DFT results

crystal & symmetry & system & method & remark & partial charge from Bader analysis [e] & d_min(Ta-N) [angstrom] \\
\hline
hexagonal tantalum nitride(10-10) slab & P-62m, #189 & ε-phase structure, 18.0 Å slab, with a stepped cut in a cell of 2.91 × 10.40 Å, on one of the slab's two faces, for the Ta atom 1.53 Å below the outermost atom & DFT (r2SCAN) & r2SCAN probably overstates the clean faces' magnetism; may depend on the slab's thickness & 1.38 & 2.13 \\